Simulation summary

| crystal | space group | theory | effective mass of electrons [m₀] |
|---|---|---|---|
| Cu2 Hf1 Se2 Te1 | C2/m | DFT (r2SCAN) | 0.71 |
| Li4CeY3Se8 | R-3m | DFT (r2SCAN) | 0.57 |
| Cd1 Rb1 Tb1 Te3 | Cmcm | r2SCAN+rVV10 | 0.55 |
| Cu1 In1 O8 W2 | C2/c | DFT (r2SCAN) | 1.90 |
| K2NdErTe4 | P2/m | r2SCAN+rVV10 | 0.51 |
| gamma-barium aluminum pentafluoride | P2_1 | DFT (r2SCAN) | 0.52 |
| CsTlUCl6 | P-31c | r2SCAN+U | 27.00 |
| Ag1 Cu1 O8 Se2 | P-1 | DFT (r2SCAN) | 4.80 |
| Cs3Tb3PuS8 | R-3m | r2SCAN+rVV10 | 10.00 |
| Na3Dy2BiTe6 | C2/m | r2SCAN+rVV10 | 0.78 |
| Ce1 Cr1 Cs1 O4 | Imma | r2SCAN+U | 48.00 |
| La3BiTe3 | R-3 | r2SCAN+rVV10 | 0.54 |